Simulation summary

crystal; system; functional; remark; result
Pca2₁ ZrO₂ with 12.5% La on cation sites and 6.25% F on anion sites; stress-free, one quasi-random Zr28La4O60F4 cell, uniform polarization reversal with oxygen crossing the cation planes, through Pbcm; PBEsol; not checked against measurements; "switching barrier 131.4 meV per formula unit; energy of the reversed state relative to the start, with the dopants left in place 14.5 meV per formula unit; spontaneous polarization (half the charge switched along c) 66.5 μC/cm²"
wurtzite GaN with 16.7% Gd on the cation sublattice; stress-free, one quasi-random Ga40Gd8N48 cell, lowest unconstrained path found for polarization reversal in 48 formula units; r2SCAN+rVV10; not checked against measurements; switching barrier 90.2 meV per formula unit
ZrO₂ in the polar orthorhombic Pca2_1 structure with V replacing 12.5% of the cations and 3.12% of the cation sites left empty for charge compensation; stress-free, one quasi-random Zr27V4O64 cell, uniform polarization reversal with the polar and spacer layers swapping roles; HSE06 on r2SCAN+rVV10 geometries; not checked against measurements; switching barrier 45.6 meV per formula unit
wurtzite Al0.75Sc0.25N with Y on 8.33% of the cation sites; (0001) film at +1% biaxial strain, one quasi-random Al32Sc12Y4N48 cell, uniform polarization reversal through the layered hexagonal structure; PBEsol; not checked against measurements; "switching barrier 171.8 meV per formula unit; energy of the reversed state relative to the start, with the dopants left in place 12.4 meV per formula unit"
wurtzite GaN with Zn on 4.17% of the cation sites and Hf on 4.17% of the cation sites; stress-free, one quasi-random Ga44Zn2Hf2N48 cell, uniform polarization reversal through the layered hexagonal structure; HSE06 on r2SCAN+rVV10 geometries; not checked against measurements; switching barrier 429.3 meV per formula unit
polar orthorhombic (Pca21) HfO2 with Ce on 6.25% of the cation sites; (111) film at +1% biaxial strain, one quasi-random Hf30Ce2O64 cell, uniform polarization reversal through the tetragonal structure; r2SCAN+rVV10; not checked against measurements; "switching barrier 67.6 meV per formula unit; energy of the reversed state relative to the start, with the dopants left in place 0.5 meV per formula unit; spontaneous polarization (half the charge switched along c) 49.3 μC/cm²; spontaneous polarization (normal to the film) 28.4 μC/cm²"
wurtzite Zn₀.₆₇Mg₀.₃₃O with 8.33% Be on the cation sublattice; stress-free, one quasi-random Zn28Mg16Be4O48 cell, uniform polarization reversal through the layered hexagonal structure; HSE06 on r2SCAN+rVV10 geometries; not checked against measurements; switching barrier 92.4 meV per formula unit
polar orthorhombic (Pca21) ZrO₂ with Ca on 3.12% of the cation sites and compensating vacancies on 1.56% of the O sites; (111) film at -1% biaxial strain, one quasi-random Zr31CaO63 cell, uniform polarization reversal through the tetragonal structure; LDA; not checked against measurements; "switching barrier 30.0 meV per formula unit; energy of the reversed state relative to the start, with the dopants left in place 16.1 meV per formula unit; spontaneous polarization (half the charge switched along c) 52.5 μC/cm²"